compound	symmetry	case	method	volume [Å³ per atom]
ordered Ga0.8Al0.2N	I-4m2	at 8 GPa	PBEsol	10.8